{"formula": "perovskite ScVO3", "xc": "r²SCANh", "formation energy [eV per atom]": -3.3}
{"formula": "Al1 O5 Sc1 Ti1", "sg": "P2_1/c", "xc": "r2SCAN", "density [g/cm³]": 4.02, "energy above competing phases [meV/atom]": 128, "cohesive energy [eV/atom]": 6.67}
{"formula": "Sn3Si", "sg": "P-1", "xc": "r2SCAN", "formation energy [eV per atom]": 0.1}
{"formula": "Ca2CuIn", "sg": "Pmmn", "xc": "r2SCAN", "density [g/cm³]": 4.09, "energy above competing phases [meV/atom]": 48, "cohesive energy [eV/atom]": 2.94, "states at Fermi level [per eV per atom]": 0.47}
{"formula": "F8 Se1 Si1", "sg": "P-3", "xc": "r²SCAN+rVV10", "magnetic moment [μB per atom]": 0.0}
{"formula": "Ag1 Nb1 O6 Sr1 Ti1", "sg": "R3", "xc": "r2SCAN", "magnetic moment [μB per atom]": 0.0}
{"formula": "Mn1 Pd1 Sb6", "sg": "Pn-3", "xc": "r²SCAN+rVV10", "remark": "with spin-orbit coupling", "energy above competing phases [meV/atom]": 42}
{"formula": "C3 Cr4 Nb2", "sg": "Amm2", "xc": "r2SCAN", "formation energy [eV per atom]": -0.1}
{"formula": "Ga1 Ge1 Mn2", "sg": "I4/mmm", "xc": "r2SCAN", "density [g/cm³]": 7.37, "energy above competing phases [meV/atom]": 68, "cohesive energy [eV/atom]": 3.42, "states at Fermi level [per eV per atom]": 0.40}
{"formula": "Ca4Y2Mn3Al9", "sg": "C2/m", "case": "(001) surface", "xc": "r2SCAN", "surface energy [J/m²]": 1.1}
{"formula": "Ti2 V1", "sg": "P-3m1", "xc": "r²SCAN+D4", "largest atomic moment [μB]": 1.91, "magnetisation [T]": 0.00, "size of the spin polarisation at Fermi level [%]": 0.00, "lead of parallel spins over the best other order [meV per magnetic atom]": -59}
{"formula": "Cd1 O2 Ra1", "sg": "I4/mcm", "xc": "r2SCAN", "bulk modulus [GPa]": 65}